Compound  Symmetry  Theory  Result
Pd4SrBa8  C2/m  r2SCAN  modulus of elasticity in shear 7.3 GPa; modulus of elasticity in tension 19.0 GPa; ν 0.30; density 4.41 g cm⁻³; bulk modulus B 15.6 GPa; A^U 0.65
PuCaBaO6  P-31c  r²SCAN + SOC  spin-splitting energy ΔE (VB) 0.00 meV; valence-band linear Rashba/Dresselhaus spin-splitting coefficient 0.00 eV Å; spin-orbit-induced spin splitting in the conduction band 0.00 meV; SOC-induced spin-splitting parameter α (conduction band) 0.00 eV Å
Pt7MgGe2  I4/mmm  r2SCAN  absorption cross section per particle volume (C_abs/V) for a small sphere immersed in water, 400 to 700 nm 14 μm²/μm³; absorption cross section per particle volume (C_abs/V) for a small sphere immersed in water, 700 to 1350 nm 3.9 μm²/μm³
Y5RuRh4  P4/mmm  r2SCAN  unscreened plasma energy of the conduction electrons 4.34 eV; smallest principal Drude plasma energy ħω_p 4.21 eV; lowest plasmon energy 11.38 eV; Q_LSP (−ε′/ε″) at 633 nm 0.44; solar absorptance of an opaque sample 40 %; VLT (10 nm film) 43 %
RuCaB4  Cmmm  r2SCAN  unscreened plasma energy of the conduction electrons 3.16 eV; smallest principal Drude plasma energy ħω_p 2.21 eV; lowest plasmon energy 19.28 eV; solar absorptance of an opaque sample 55 %; VLT (10 nm film) 31 %; hyperbolic window width 0.00 eV
ZrBaBr6  C2/m  r²SCAN+rVV10 shifted to the HSE06 gap  optical absorption edge at 1 μm⁻¹ (direct transitions only) 3.81 eV; calculated excess of the optical onset over the energy gap 0.28 eV; optical absorption edge at 10 μm⁻¹ (direct transitions only) 3.99 eV; α_dir(589 nm) 0.00 per μm; maximum theoretical PV efficiency for a 0.5-micrometer-thick absorber (direct absorption only) 0.3 %
HfRh6Al5  Cmmm  r2SCAN  E_form -1.12 eV atom⁻¹
Sc5PTe5  C2/m  r²SCAN+rVV10  interband part of Im ε(ω) at a photon energy of 0.5 eV 3.5; interband part of Im ε(ω) at a photon energy of 0.75 eV 4.7; interband part of Im ε(ω) at a photon energy of 1 eV 7.9; interband part of Im ε(ω) at a photon energy of 1.25 eV 5.6; interband part of Im ε(ω) at a photon energy of 1.5 eV 4.7; interband part of Im ε(ω) at a photon energy of 2 eV 6.8